First-principles data

[DD-RSH-CAM] HZO in Cmmm, Li dopant on a Zr site: r_min(Li–O), charge state q = +3 = 1.81 Å, Δr(Li) from the lattice site, q = +3 = 1.34 Å, r_min(Li–O), charge state q = +2 = 1.81 Å, Δr(Li) from the lattice site, q = +2 = 1.33 Å, r_min(Li–O), charge state q = +1 = 1.85 Å, Δr(Li) from the lattice site, q = +1 = 0.98 Å
[HSE06] oxygen interstitial near the interface between orthorhombic Hf0.5Zr0.5O2(100) and amorphous SiO2, d = 0.5 Å into a-SiO2 (interface 2), coordination 1 O + 1 Zr for charge 0 and 1 Hf + 1 Si + 1 Zr for charge -2 (remark: one site in one model): total spin moment in charge state 0 = 0.00 Bohr magnetons, nearest-neighbor distance of the O atom, to O, charge state 0 = 1.461 Å, Q(O) from IAO analysis, charge state 0 = -0.41 e
[PBEsol on HSE06 geometries] SiO2-covered 4H-SiC(1-100), C on Si's site (charge -1; spin moment 1 μB; 2.3 Å into the 4H-SiC from the interface; nearest its centre are C at 0.0 Å, C at 1.6 Å and C at 1.6 Å) in a stack (remark: atoms' shifts narrowly missed their lab check; one small model of the interface): defect-induced C 1s core-level binding energy shift (initial-state approximation, mean of 3 atoms at 1.6 Å from the defect centre) = 0.19 eV, defect-induced Si 2p BE shift in the initial-state approximation (one atom, 2.6 Å from the defect center) = -0.45 eV, defect-induced Si 2p BE shift in the initial-state approximation (one atom, 2.7 Å from the defect center) = -0.48 eV, defect-induced Si 2p core-level binding energy shift (initial-state approximation, mean of 2 atoms at 2.8 Å from the defect centre) = -0.45 eV, defect-induced C 1s BE shift in the initial-state approximation (one atom, 2.8 Å from the defect center) = -2.02 eV, defect-induced Si 2p BE shift in the initial-state approximation (one atom, 2.9 Å from the defect center) = -0.40 eV
[HSE06 on r²SCAN geometries] glassy In2O3, In atom (bonded to 5 O at 2.09 to 2.21 Å), quenched, defect-free, sample ID 6 (remark: such values missed their lab check, which had only other elements; a learned potential made the glass): ¹¹⁵In quadrupolar coupling constant C_Q = 333 MHz
[RPBE ΔSCF on r²SCAN+rVV10 geometries] bare (100) face of TiN, C atom (in C2H6N; bonded to 3 H and N; one of 2 alike) of the adsorbed product of the step W(NtBu)2(NMe2)2 → W(NtBu)2(NMe2)* + NMe2*, 0.86 nm⁻² coverage (remark: not checked against measurements; the product may have lower forms; the hole is probably overscreened in this small cell): core-level C 1s binding-energy shift (relative to C bonded to 3 H and N in gaseous W(NtBu)2(NMe2)2, after adding the adsorbate-free surface's work function) = -2.32 eV
[DD-PBE0 on HSE06 geometries] cubic yttrium oxide, Al–Zr defect pair (Al_Y–Zr_Y), charge 0, spin 1/2, on the Y site with 6 O at a mean 2.28 Å and the Y site with 6 O at a mean 2.28 Å, about C1 symmetry, nucleus: Zr with 6 O at 2.01 to 2.23 Å, part of the defect, 6.01 Å from the atom with the most spin (remark: hardly checked against measurements for such a metal; the isotropic part is numerically unsure by about 3 MHz; the isotropic part lacks core polarization): ⁹¹Zr isotropic hyperfine coupling constant = -0.19 MHz
[PBEsol on r²SCAN geometries] tantalum nitride in P-6m2, vacancy-mediated migration of Ir, N-substitutional, in a pair with V_N, rich limits at Δμi = 0 or zero vacancy formation energy, whichever is reached first, without other compounds (remark: the same calculation in r2SCAN missed its lab check; diffusion in real samples may be far faster): Q with thermal equilibrium vacancies (Ta-rich limit) = 4.79 eV, Q with thermal equilibrium vacancies (N-rich limit) = 7.46 eV
[PBE0-D3(BJ) on r²SCAN+rVV10 geometries] BPSG with an atomic ratio B:P:Si = 3:2:14 (modeled as Si28B6P4O75), reaction B-O + CH3OH → B-OCH3 + H-O of one molecule with one B-O bond, at the bond with the lowest-energy activated complex found (remark: barely checked against measurements; the glass is a bond-switching model; probably about 0.2 eV too low, to judge by coupled cluster on molecules): activation energy relative to the molecule's lowest-energy state next to the bond = 0.99 eV
[r²SCAN on HSE06 geometries] rutile SnO2 in P42/mnm, Cu on Sn's site, charge 0, spin 3/2, about C2v symmetry, nucleus: Cu with 6 O at 1.92 to 2.08 Å, part of the defect and with the most spin (remark: transition-metal guests' couplings missed their lab check; the ground state is unsure; much of the isotropic part may be the PAW potential's error; the orbital term is left out, and may be large): isotropic ⁶³Cu HFCC = -171 MHz
[PBEsol on rescaled r²SCAN geometries (VASP)] carbon in Fd-3m, Te substituting for C at an intrinsic stacking fault (ISF) on (111), q = 0, with respect to the same defect in the bulk (remark: not checked against measurements; a lower structure may be missing): site energy ΔE in a hexagonal (ABA) stacking environment, 0.3 Å from the central plane of the planar defect = -1.001 eV, site energy ΔE in a hexagonal (ABA) stacking environment, 1.8 Å from the central plane of the planar defect = -0.287 eV
[r²SCAN with HSE06 band edges] tungsten trioxide in P21/c, Fe interstitial defect, under the most favourable growth conditions for the dopant, Δμ_Fe = -0.79 eV relative to the elemental phase (remark: a lower state may be missing; not checked against measurements): formation energy at the VBM for charge state +4 = -8.29 eV, formation energy at the VBM for charge state +3 = -7.45 eV, formation energy at the VBM for charge state +2 = -4.94 eV, defect formation energy E^f for a mid-gap Fermi level = -2.79 eV
[rev-vdW-DF2] CH2NCH2 on the Al-terminated (10-11) surface of Ni2Al3: minimum adsorbate–surface C–Al distance = 2.12 Å, minimum adsorbate–surface N–Al distance = 1.93 Å, internal C-H bond length of the adsorbate = 1.10 Å, internal C-N bond length of the adsorbate = 1.42 Å
[DD-r²SCAN] monoclinic zirconia, Ir dopant on a Zr site, total magnetization (μB): 3 for q = +2, 2 for q = +1 (remark: the spin is unsure; such values missed their lab check): E_rel (q = +2, from the q = +1 geometry) = 0.84 eV, mean number of phonons emitted (Huang–Rhys factor) on relaxing in charge state +2 from the charge +1 geometry = 16, ħΩ (charge +2, +2/+1 configuration coordinate) = 44 meV, E_rel (q = +1, from the q = +2 geometry) = 0.89 eV, mean number of phonons emitted (Huang–Rhys factor) on relaxing in charge state +1 from the charge +2 geometry = 18, ħΩ (charge +1, +2/+1 configuration coordinate) = 42 meV
[HSE06 ΔSCF on r²SCAN geometries] amorphous In-Ga-Zn oxide (In:Ga:Zn = 2:1:3), O atom (neighbours Ga at 1.87 Å (which has 4 O), Ga at 1.92 Å (4 O), Zn at 2.00 Å (4 O); 1.8 Å from the defect) at an O vacancy (charge +2; the missing O was bonded to 1 In, 1 Ga and 2 Zn; nearest metals Zn at 2.2 Å, Ga at 2.3 Å, Zn at 2.4 Å, In at 2.6 Å and Zn at 3.4 Å) (remark: not checked against measurements; a learned potential made the glass; without the cell's charged background, about 0.2 eV higher per unit of positive charge): O 1s binding energy relative to the average for oxygen in the defect-free film = 0.47 eV
[r²SCAN+rVV10 on r²SCAN geometries] initially bare Al(100), then modified (added Cl: 12.6 per nm²), recoil ejection of AlCl from the surface, kick along the outward normal to the group fragment of 1 Al and 1 Cl as a whole with ligands that it shared with its neighbours, which has 4 Al-Al and 1 Cl-Al bonds to the surface and whose Al lies 3.74 Å below the highest atom, 1.27 nm² cell at 0 K (remark: the same calculation in r2SCAN missed its lab check on differences between elements' cohesive energies): frozen-atom removal energy (to take neutral fragment of 1 Al and 1 Cl far away with every atom frozen) = 4.09 eV
[HSE06] rhombohedral barium titanate in R3m, Ir dopant on a Ti site, each chemical potential set to the energy per atom of the pure element (remark: a hybrid suits this metal reservoir poorly; not checked against measurements): defect formation energy E^f for a mid-gap Fermi level = 7.88 eV, q minimizing the formation energy E_f(q) at EF = Eg/2 above the VBM = -1 e, formation energy at the VBM for charge state +4 = 3.80 eV, formation energy at the VBM for charge state +3 = 3.96 eV, formation energy at the VBM for charge state +2 = 4.53 eV, formation energy at the VBM for charge state +1 = 6.11 eV
[HSE06 ΔSCF on r²SCAN+rVV10 geometries] bare (0001)-oriented β-Si3N4 surface, C atom (bonded to 3 H and C; 4.3 Å above the adsorbate-free surface's top heavy atom; one of 2 alike) of intact adsorbed SiH3(NiPr2), 0.67 nm⁻² coverage (remark: its lab check passed, but had no case like this; the surface is metastable, as it has a lower form; at best metastable, as a reacted form is lower): BE(C 1s) relative to E_vac of the surface prior to adsorption (single-line experimental calibration) = 291.21 eV
[PBEsol] bare Mo(110), band of the bend of CH bonded to two C and Mo (the 3rd highest in wavenumber of 3 such; 2 modes per cell) at the reacting site after the step C5H5* → C5H4* + H* (earlier: Cp is adsorbed alone), 1.1 nm² cell (remark: not checked against measurements; the product may have lower forms): infrared intensity I⊥ (per cell, field perpendicular to the surface plane) = 17 km/mol
[HSE06 on r²SCAN+rVV10 geometries] Sc,H-codoped polar orthorhombic Hf0.5Zr0.5O2 (Pca2₁) with Sc on 3.12% of cation sites and H on 1.56% of anion sites, fully relaxed, single Zr16Hf15ScO63H SQS (remark: not checked against measurements): calculated E_gap (counting any defect levels) = 5.65 eV
[rev-vdW-DF2] Si/Ti-terminated Ti5Si3(0001) with adsorbed cyclo-CH(SiH3)CHCHCHCH (remark: the program warned about an electronic state; some starts fell apart, so it may be short-lived): ΔZPVE on adsorption = 0 eV, adsorbate-induced work function change, one adsorbate per 1.44 nm² = 0.11 eV, top harmonic vibrational frequency of the adsorbed species = 3135 cm⁻¹
[rev-vdW-DF2] the reaction HI* → H* + I* on Ir(111) precovered with 1.9 hfac per nm², 1.61 nm² cell, hfac: hexafluoroacetylacetonate (remark: this method missed its lab check on clean surfaces' barriers; any barrier to entering the layer is left out; the saddle is mainly another motion than the bond's breaking): transition-state level on the energy profile, with the gas-phase reactant as zero = -0.72 eV
[PBEsol on r²SCAN geometries] Ru2Al3 in I4/mmm, vacancy-mediated migration of Mo, Ru-substitutional, in a pair with V_Ru, rich limits at Δμi = 0 or zero vacancy formation energy, whichever is reached first, without other compounds (remark: the same calculation in r2SCAN missed its lab check; an upper bound; diffusion in real samples may be far faster): Q with thermal equilibrium vacancies (Ru-rich limit) = 5.39 eV, Q with thermal equilibrium vacancies (Al-rich limit) = 3.71 eV
[optB86b-vdW on r²SCAN geometries] ditungsten nitride in I41/amd, Bi dopant on a N site (remark: not checked against measurements; the host's order may not be its lowest): solution energy of Bi relative to bulk Bi and N2 = 11.88 eV
[rev-vdW-DF2] bilayer of GaSe-type Ga2SeTe (Se-Ga-Ga-Te from the bottom) on SnSe2 midway between AbC AccA and AbC BaaB stacking, stacking listed bottom to top, anions in uppercase, layers strained to a common in-plane lattice constant (remark: not checked against measurements; rough, as the gap is nearly or fully closed; sensitive to the choice of valence shells): energy relative to AbC AccA stacking = 17.80 meV per unit cell, d_int (distance between the layers' facing atomic planes) = 3.195 Å